First-principles data

Q: What does HSE06 give for ZrNbCu2Sn4 (Cmm2, No. 35) (P4mm atomic arrangement)?
A: The computed band gap is 0.0 eV.

Task: estimate the PBEsol result for Mg3Sc2Co2 (C2/m).
Answer: density of states within about 0.2 eV of the Fermi level 0.721 states/eV per atom

Q: What does PBEsol give for Rh5Pt (Cmmm)?
A: The lowest optical phonon at the zone centre (negative if imaginary) is 138.0 cm⁻¹.

Q: What does r2SCAN give for Ga2AlN2P (Imm2, No. 44)?
A: The shear modulus (Hill average) is 85.87 GPa, the Young's modulus (Hill average) is 215.2 GPa, the Poisson's ratio (Hill average) is 0.253, the Vickers hardness (empirical estimate) is 12.97 GPa and the longitudinal speed of sound in a polycrystal is 7.565 km/s.

Task: estimate the r2SCAN result for Pd5ZnBi (P4/mmm, No. 123) (+3% isotropic strain within the (001) plane).
Answer: strain normal to the (001) plane -4.389 %

Q: What does MACE-MPA-0 (machine-learned potential) give for PbB2S4 (I422)?
A: The volume is 20 Å³ per atom.

Q: What does vdW-DF2 give for Fe2CoPt (I4/mmm, No. 139)?
A: The net magnetic moment is 1.8 μB per atom.

Q: What does PET-MAD-S 1.6 (machine-learned potential) give for SrPdCl6 (R-3m, No. 166) (remark: doubtful: it relaxed to a cell whose proportions differ from the given one's by over 8%)?
A: The bulk modulus is 12 GPa.